Calculated properties

PbGa (space group Pm-3m) was studied in PBE, where its formation energy equals 0.06 eV/atom.
Within vdW-DF-C09, HfF2I2 (space group Cmmm) (at 0.5 GPa) is found to have a volume of 30.0 Å³/atom.
Within PBEsol, Ni<sub>2</sub>AuSn (space group P4/mmm) (remark: doubtful: it includes the strain energy of another functional's geometry) is found to have an energy relative to the Fm-3m order of 17.64 meV/atom.
Within LDA, BeZnSeTe (space group Pmm2) (+1.2% biaxial strain in the (100) plane) is found to have a volume of 21.8 Å³/atom.
Within PBEsol, WMoO<sub>4</sub> (space group P-42<sub>1</sub>m) is found to have a formation energy of -2.03 eV/atom.
Within vdW-DF-cx, WReO<sub>6</sub> (space group P4/mmm) (at 10 GPa) is found to have a density of states within about 0.2 eV of the Fermi level of 0.150 states/eV per atom.
LuNi<sub>4</sub>Sn (space group F-43m) (+1% biaxial strain in the (001) plane) was studied in PBE, where its density of states within about 0.2 eV of the Fermi level equals 0.843 states/eV per atom.
Ge<sub>2</sub>Si (space group Imm2) was studied in PBEsol, where its volume equals 21.9 Å³/atom.
Within PBE+D3(BJ), Mo3ReS8 (molybdenum rhenium sulfide) (space group P-6m2) is found to have a volume of 17.1 Å³/atom.
Within PBEsol, 4H-silicon carbide is found to have an energy relative to the P3m1 structure of -0.56 meV/atom.
Within PBE, Fe<sub>4</sub>CoPtNi<sub>4</sub> (space group Pm) is found to have a formation energy of -0.05 eV/atom.
Within GW (G0W0@PBE), aluminum chloride (space group C2/m) is found to have a computed band gap of 7.86 eV.
Ag2GaAlS4 (space group Aem2) was studied in PBEsol (remark: doubtful: it includes the strain energy of another functional's geometry), where its energy relative to the I-4 order equals 58.68 meV/atom.
Experimentally, unstrained PtS2 (P-3m1) has a band gap of 0.95 eV (layer-type structure). Within PBE, platinum disulfide (space group Fd-3m) (on the lattice of SnS2) is found to have a computed band gap of 1.19 eV.
PtNi<sub>3</sub>Si<sub>4</sub> (space group Pm) (-0.8% biaxial strain in the (001) plane) was studied in PBEsol, where its computed band gap equals 0.00 eV.
Within LDA, Cd<sub>2</sub>Zn<sub>2</sub>S<sub>3</sub>Se (space group Pmm2) is found to have a volume of 22.0 Å³/atom.
KMgWNbO6 (space group F-43m) was studied in PET-OMat-S (machine-learned potential), where its volume equals 13.2 Å³/atom.
Ge<sub>3</sub>Si<sub>13</sub> (space group Cm) (-0.8% biaxial strain in the (001) plane) was studied in PBEsol, where its electron effective mass equals 0.27 m_e.
Within LDA, Hg<sub>6</sub>ZnS<sub>7</sub> (space group I-4m2) (at 0.5 GPa) is found to have a computed band gap of 0.00 eV.
An atomically thin sheet of aluminum monoselenide (on the lattice of GaSe) was studied in PBE0@PBE, where its computed smallest direct gap equals 4.065 eV.
In the lab, unstrained MoP (P-6m2) shows a density of 7.34 g/cm³. Within PBEsol, MoP (space group P63/mmc) (+3% biaxial strain in the (10-10) plane) is found to have a lattice constant c of 13.12 Å, a density of 7.191 g/cm³, a mean distance to the nearest neighbour of 2.456 Å, a shortest distance from Mo to its first shell of neighbours of 2.451 Å, a longest distance from Mo to its first shell of neighbours of 2.493 Å and a strain normal to the (10-10) plane of -2.382 %.
Within PBE+D3(BJ), Sn3ReS8 (tin rhenium sulfide) (space group P-6m2) is found to have a density of 5.360 g/cm³, a mean distance to the nearest neighbour of 2.552 Å, a lattice constant a of 3.490 Å, a lattice constant c of 23.46 Å and a mean distance from the Sn site to its 6 nearest neighbours of 2.589 Å.
TaTiN2 (space group Imm2) was studied in PET-OMat-S (machine-learned potential), where its volume equals 10.4 Å³/atom.
Within revPBE, TaCu (space group R-3m) is found to have a density of states within about 0.2 eV of the Fermi level of 0.760 states/eV per atom and a mean Fermi velocity of 5.437 10⁵ m/s.